We ran rev-vdW-DF2 on the reaction Ir(C2H4)2(acac)(g) → Ir(s) + C2H4(g) + 5/2 C2H2(g) + 2 CO(g) + 3 H2(g) (acac: acetylacetonate) (remark: this method missed its lab check, putting depositions too far uphill) and found that its electronic energy change of the reaction, ΔE is 8.60 eV, its ΔG_rxn (200 °C, each gas at 1 bar) is 2.30 eV, its ΔG_rxn (300 °C, each gas at 1 bar) is 1.20 eV and its ΔG_rxn (400 °C, each gas at 1 bar) is 0.10 eV.